Calculations on ZnIn2PbO6 in P-6m2 with r²SCAN yield a density of states within about 0.2 eV of the Fermi level of 0.165 states/eV per atom.
With rSCAN, we obtain for CaV2As2 in P-3m1 (+0.75% biaxial strain in the (0001) plane) a density of states within about 0.2 eV of the Fermi level of 0.441 states/eV per atom.